Within LDA, the BO2-terminated Ir/BaZrO3 interface at −1.5% strain with Ti in the interfacial region of the oxide is found to have a dead-layer equivalent oxide thickness of 0.401 Å of SiO₂ and a work of separation of 3.90 J m-2.